Simulation summary

GdCu₃O₆ [C2/m, monoclinic]
functional: DFT (r2SCAN)
remark: the magnetic order is undecided
net moment: 0.70 μB per atom

K₃AsS₄ [I4̄3m, cubic]
functional: hybrid DFT (HSE06)
theoretical band gap: 3.24 eV

Mn5Sb2O12 [I41/acd]
functional: DFT (r2SCAN)
volume: 11.4 Å³ per atom

CrNb₂O₆ [Cmmm, orthorhombic]
functional: r²SCAN+U
net moment: 0.00 μB per atom